(001) C12H12Br3N2Sb surface in P-1, top layer Br, then 2 H, from the bulk band edges
functional: r²SCAN+rVV10
conduction band minimum below the vacuum level: 2.99 eV

scandium aluminum carbide (ScAl3C3) in P6_3/mmc, (10-10) slab, top layer Al2C (out of Al3C3), then AlC2 (out of Al3C3) and 2 Sc, from the bulk band edges
functional: HSE06
conduction band minimum below the vacuum level: 3.40 eV

praseodymium vanadium oxide (PrVO3) in P2_1/c, (10-1) slab, top layer 2 O, then O, from the bulk band edges
functional: r²SCAN+U
remark: 4f levels left out
conduction band minimum below the vacuum level: 2.62 eV

magnesium indium aluminum fluoride (MgInAlF6) in P312, (11-20) slab, top layer F, then F and F, from the bulk band edges
functional: r2SCAN
conduction band minimum below the vacuum level: 2.40 eV

barium hafnium sulfide (Ba6Hf5S16) in I4/mmm, (001) slab, top layer S, then Ba, from the bulk band edges
functional: r²SCAN+rVV10
conduction band minimum below the vacuum level: 3.40 eV

yttrium tin telluride (Y2SnTe4) in C2/m, (40-1) slab, top layer half a plane of Sn, then Te, from the bulk band edges
functional: HSE06
conduction band minimum below the vacuum level: 3.87 eV

LiRhF6 in R-3, (10-14) surface, ending in F over F, from the bulk band edges
functional: HSE06
conduction band minimum below the vacuum level: 8.65 eV

silver palladium gallium oxide (AgPdGaO4) in Imma, (101) slab, top layer half a plane of Ga, then Ag, from the bulk band edges
functional: HSE06
conduction band minimum below the vacuum level: 4.23 eV

Ga2GeSe in I-42d, (101) surface, ending in half a plane of Ga over Se, from the bulk band edges
functional: HSE06
conduction band minimum below the vacuum level: 4.01 eV

barium calcium magnesium fluoride (BaCaMgF6) in P-31c, (10-11) slab, top layer F, then F and Mg, from the bulk band edges
functional: HSE06
conduction band minimum below the vacuum level: 0.91 eV

(100) YScGeO5 surface in C2/c, top layer O, then O and YScGeO, from the bulk band edges
functional: r2SCAN
conduction band minimum below the vacuum level: 2.73 eV

barium selenide (BaSe2) in C2/c, (111) slab, top layer Se, then Ba, Se and Se, from the bulk band edges
functional: HSE06
conduction band minimum below the vacuum level: 3.41 eV

zinc cobalt palladium oxide (ZnCoPdO4) in Imma, (110) slab, top layer CoPdO4, then Zn, from the bulk band edges
functional: HSE06
conduction band minimum below the vacuum level: 5.13 eV

lanthanum zinc titanium oxide (La2ZnTiO6) in P2_1/c, (10-1) slab, top layer O, then O and O, from the bulk band edges
functional: r2SCAN
conduction band minimum below the vacuum level: 2.49 eV

CaZr4(PO4)6 in R-3, (0001) surface, ending in Zr over 3 O, from the bulk band edges
functional: HSE06
conduction band minimum below the vacuum level: 2.35 eV

(101) ZnAl2GeN4 surface in I-42m, top layer half a plane of Zn, then N, from the bulk band edges
functional: HSE06
conduction band minimum below the vacuum level: 2.33 eV

cesium potassium manganese fluoride (Cs2KMn3F12) in C2/c, (111) slab, top layer CsF (out of CsF2), then F, CsF (out of CsF2) and F, from the bulk band edges
functional: r²SCAN+U
conduction band minimum below the vacuum level: 4.25 eV

iron scandium fluoride (Fe2ScF9) in P-3m1, (01-11) slab, top layer half a plane of F, then Fe2ScF6, from the bulk band edges
functional: r²SCAN+U
conduction band minimum below the vacuum level: 6.33 eV

barium manganese bismuth fluoride (BaMnBiF) in P4/nmm, (101) slab, top layer Ba, then MnF, from the bulk band edges
functional: HSE06
conduction band minimum below the vacuum level: 1.44 eV

Zr-umbite (K2ZrSi3O9·H2O), (001) slab, top layer H, then H, O, half a plane of O, Si, half a plane of O, KO and KO, from the bulk band edges
functional: HSE06
conduction band minimum below the vacuum level: 2.34 eV

ferroelectric KDP (KH2PO4), (100) slab, top layer O, then HO, from the bulk band edges
functional: HSE06
conduction band minimum below the vacuum level: 1.21 eV

dysprosium indium sulfide (Dy3InS6) in Pnnm, (110) slab, top layer S (out of In2S4), then S, from the bulk band edges
functional: r2SCAN
remark: 4f levels left out
conduction band minimum below the vacuum level: 4.67 eV

copper manganese oxide (Cu2Mn3O8) in C2/m, (110) slab, top layer O, then O and Cu, from the bulk band edges
functional: r²SCAN+U
conduction band minimum below the vacuum level: 6.02 eV

(101) antiferrodistortive SrTiO3 surface, top layer half a plane of SrO3, then Ti, SrO3 and Ti, from the bulk band edges
functional: HSE06
conduction band minimum below the vacuum level: 3.52 eV
lab value: SrTiO3 (Pm-3m): electron affinity = 3.9 eV

Al8O5(BO4)(BO3)3 in C2/m, (10-1) surface, ending in 4 O over Al, half a plane of Al2O2B4 and O, from the bulk band edges
functional: HSE06
conduction band minimum below the vacuum level: 3.57 eV

rubidium gadolinium telluride (RbGdTe4) in P4/nbm, (101) slab, top layer Te, then Te, from the bulk band edges
functional: HSE06
conduction band minimum below the vacuum level: 3.54 eV

(110) orthorhombic La2Ti2O7 surface in Cmc2_1, top layer O, then Ti and O, from the bulk band edges
functional: HSE06
conduction band minimum below the vacuum level: 2.41 eV

Ca2CoWO6 in P21/c, (010) surface, ending in O over O, from the bulk band edges
functional: HSE06
conduction band minimum below the vacuum level: 3.22 eV

palladium hafnium fluoride (PdHfF6) in R-3, (0001) slab, top layer half a plane of Pd, then 3 F, from the bulk band edges
functional: HSE06
conduction band minimum below the vacuum level: 5.02 eV

lutetium tantalum oxide (LuTaO4) in I4_1/a, (112) slab, top layer O, then 2 O, O and Lu2Ta2, from the bulk band edges
functional: HSE06
conduction band minimum below the vacuum level: 1.98 eV

Sr4Bi2O in I4/mmm, (103) surface, ending in half a plane of Sr over Bi, from the bulk band edges
functional: r²SCAN+rVV10
conduction band minimum below the vacuum level: 0.95 eV

thallium europium molybdenum oxide (TlEuMo2O8) in P4/nnc, (201) slab, top layer O (out of Mo2O2), then Tl (out of TlEu), O, half a plane of Mo2O2, O, O, Eu (out of TlEu), O, O, O, Mo2O (out of Mo2O2) and O, from the bulk band edges
functional: r2SCAN
conduction band minimum below the vacuum level: 6.96 eV